monoclinic C15H16INO3 (P2_1, No. 4) by r2SCAN+rVV10 => mean atoms-in-molecules (AIM) basin volume for C 8.9 Å3, mean atoms-in-molecules (AIM) basin volume for H 6.4 Å3, mean atoms-in-molecules (AIM) basin volume for O 16.8 Å3, mean atoms-in-molecules (AIM) basin volume for N 10.9 Å3, mean atoms-in-molecules (AIM) basin volume for I 46.6 Å3
triclinic C24H26O6S2 (P-1, No. 2) by r2SCAN+rVV10 => mean atoms-in-molecules (AIM) basin volume for C 10.5 Å3, mean atoms-in-molecules (AIM) basin volume for H 6.0 Å3, mean atoms-in-molecules (AIM) basin volume for O 16.8 Å3, mean atoms-in-molecules (AIM) basin volume for S 16.9 Å3
monoclinic Tl3TmY2S6 (C2/m, No. 12) by r2SCAN+rVV10 => mean atoms-in-molecules (AIM) basin volume for Tl 29.2 Å3, mean atoms-in-molecules (AIM) basin volume for Tm 14.4 Å3, mean atoms-in-molecules (AIM) basin volume for Y 14.4 Å3, mean atoms-in-molecules (AIM) basin volume for S 29.2 Å3
orthorhombic (SCl3)(AsF6) (P2_12_12_1, No. 19) by r2SCAN+rVV10 => mean atoms-in-molecules (AIM) basin volume for As 5.0 Å3, mean atoms-in-molecules (AIM) basin volume for S 14.0 Å3, mean atoms-in-molecules (AIM) basin volume for Cl 27.2 Å3, mean atoms-in-molecules (AIM) basin volume for F 15.2 Å3